Crystal, Space group, Case, Theory, Remark, Result
NaInCl4, P2/c, -, HSE06, -, calculated least direct gap 4.49 eV; calculated band gap with spin-orbit coupling 4.44 eV
(1 1 1)-oriented cubic ZrAl3 surface, -, -, r2SCAN, -, surface energy 1.1 J/m2
(0 0 1)-oriented Sr4Ag3Mn2O4S4 surface, Ibam, -, r2SCAN, -, surface energy 0.7 J/m2
ZnPtF6, R-3, -, DD-RSH-CAM with spin-orbit coupling, -, calculated excess of the least direct gap over the band gap by DD-RSH-CAM 0.00 eV
Mg3Ti2O7, Cmc21, -, HSE06, -, calculated least direct gap 4.62 eV; density 3.88 g/cm³; energy above competing phases 74 meV/atom
K4Ni3O6, P1, -, r2SCAN+U, -, largest atomic moment 0.79 μB; magnetisation 0.00 T; lead of parallel spins over the best other order -2 meV per magnetic atom
Lu2ZrO5, C2/m, -, r2SCAN, -, shear modulus 65 GPa; Young's modulus 170 GPa
CaMg2F6, P42/mnm, (102) surface, r2SCAN, -, surface energy 0.7 J/m2
Be2GeSiN4, I-4, -, r2SCAN+rVV10, -, bulk modulus 226 GPa
(1 3 0)-oriented YCrGeO5 surface, Pbam, -, r2SCAN+U, -, surface energy 1.7 J/m2
CdSnSb2, I-42d, -, r2SCAN+rVV10, -, density 5.73 g/cm³; energy above competing phases -5 meV/atom; cohesive energy 2.65 eV/atom; states at Fermi level 0.00 per eV per atom
Ag2ZnSiTe4, I-4, "wavelength: 630, thickness: 500, diameter: 5, bias: 0, gap: HSE06, bands: semilocal, electron mobility: 700, hole mobility: 80", a device simulation on DFT inputs, with an input set by hand, mobility of electrons in the photodiode 700.0 cm²/(V s); mobility of holes in the photodiode 80.0 cm²/(V s)
Li3CuV4O12, C2, -, r2SCAN+rVV10, -, magnetic moment 0.0 μB/atom
InBr2, Pnna, -, r2SCANh, -, volume 36 Å³/atom
BaPdAs, P-6m2, -, r2SCAN, -, bulk modulus 65 GPa
KTmS2, R-3m, -, the Bethe-Salpeter equation (on r2SCAN's bands), -, binding energy of the lowest singlet exciton by the Bethe-Salpeter equation 0.494 eV; height of the lowest singlet exciton above the lowest triplet 144.0 meV; best-polarised oscillator strength of the first bright exciton 0.3 per nm³; total oscillator strength of the first bright exciton 0.18 per nm³; separation of the lowest singlet from the first that isn't dark 0.000 meV; height of the first bright exciton above the lowest singlet 0.000 meV
AgReF6, R-3, -, "r2SCAN with the gap of HSE06, with independent particles", -, film's extinction coefficient k at 193 nm 0.17; film's refractive index n at 193 nm 2.00
Sr5Si7, P21/m, (001) surface, r2SCAN+rVV10, -, surface energy 0.6 J/m2
BeCdSi2Sb4, I-4, -, HSE06, -, calculated least direct gap 1.22 eV
orthorhombic BeSiN2, Pna21, temperature: 300, "Boltzmann equation in PET-MAD, on a structure that the potential relaxed and DFT didn't", -, share of the lattice thermal conductivity that is tunnelling between modes at 300 K by the Boltzmann equation in a learned potential 0.24 %; share of the heat-carrying phonons' scattering that is by four-phonon collisions at 300 K by the Boltzmann equation in a learned potential 1.9 %; free path beyond which half of the heat is carried at 300 K by the Boltzmann equation in a learned potential 167.8 nm; lattice thermal conductivity along a at 300 K by the Boltzmann equation in a learned potential 127.06 W/(m K); lattice thermal conductivity along b at 300 K by the Boltzmann equation in a learned potential 124.66 W/(m K); lattice thermal conductivity along c at 300 K by the Boltzmann equation in a learned potential 127.79 W/(m K)
Ag2InGaO4, P-3m1, -, "AMSET without the carriers' screening of phonons (r2SCAN's bands fitted to HSE06's, with spin-orbit coupling)", -, mobility of electrons at 600 K by AMSET 43 cm²/(V s); peak power factor with electrons at 600 K by AMSET 3.6 μW/(cm K²); Seebeck coefficient with 10¹⁹ electrons per cm³ at 600 K by AMSET -232 μV/K; peak figure of merit with electrons at 600 K for an assumed lattice 0.17; mobility of electrons at 600 K by AMSET along the second-best axis 36 cm²/(V s); rate at which polar phonons scatter electrons in the pure crystal at 600 K 111.0 per ps
CsLuCdTe3, Cmcm, -, G₀W₀@r2SCAN (with r2SCAN's spin-orbit coupling added), -, calculated least direct gap by G0W0 with spin-orbit coupling 2.62 eV; calculated excess of the least direct gap over the band gap by G0W0 with spin-orbit coupling 0.05 eV
In2V2O7, C2/m, -, r2SCAN+U, -, volume 13 Å³/atom
Er2Ir3Si, R-3m, pair: Ir Si, "a learned potential, in random cells that it relaxed and DFT didn't", -, "ordering energy by a learned potential, in cells that it relaxed and DFT didn't 72 meV per atom"
ZrFe3Ge2, P63/mmc, -, r2SCAN, -, ratio of the second-greatest to the greatest of the three principal plasma energies 1; share of sunlight that a flat surface absorbs 43 %; transmittance of daylight through a film 10 nm thick 26 %; plasmonic quality −ε1/ε2 at 633 nm 0.23; reflectance at 633 nm 59 %; contrast of the reflectance between polarisations at 633 nm 1 points
LiTa3O8, P21/c, -, DD-r2SCANH with spin-orbit coupling, -, excess of the least direct gap over the band gap by DD-r2SCANH 0.07 eV
NOCl, P21/m, -, HSE06, -, calculated least direct gap 2.86 eV
Al2Mo3O12, R-3c, -, r2SCAN, -, formation energy -2.5 eV/atom
calcite LuBO3, R-3c, (10-17) surface, r2SCAN, -, surface energy 1.2 J/m2
CuIn2AsTe2, I-4m2, -, r2SCAN+rVV10, -, formation energy -0.3 eV/atom
Sc3GaO6, R-3, -, "derived from AMSET without the carriers' screening of phonons (r2SCAN's bands fitted to HSE06's, with spin-orbit coupling), and from the phonons' Boltzmann equation (r2SCAN)", -, peak figure of merit with electrons at 900 K for the lattice scaled from 300 K 0.055
Na2ZnSiTe4, I-4, -, "r2SCAN, harmonic", -, "lowest optical phonon at Γ (negative if imaginary) by r2SCAN 35 cm⁻¹; highest phonon at Γ without the LO shift by r2SCAN 353 cm⁻¹; lowest phonon among the waves that double the cell (negative if imaginary) by r2SCAN -16 cm⁻¹; most imaginary phonon (negative, or 0 if there is none) by r2SCAN -16 cm⁻¹; top of the phonon spectrum by r2SCAN 370 cm⁻¹"